DFT results

| compound | method | length of the newly formed In–Br bond in the first product [Å] | MBO of the newly formed In–Br bond in product 1 | Hirshfeld charge of In in the first product [e] | newly formed B–Cl bond distance in product 2 [Å] | Mayer bond order of the new B-Cl bond in the second product | Hirshfeld charge on B in the second product [e] |
|---|---|---|---|---|---|---|---|
| ligand-exchange pathway from InCl$_3$ + BBr$_3$ to InBrCl$_2$ + BBr$_2$Cl in the gas phase | ωB97X-D3(BJ) | 2.41 | 1.08 | 0.63 | 1.73 | 1.36 | 0.11 |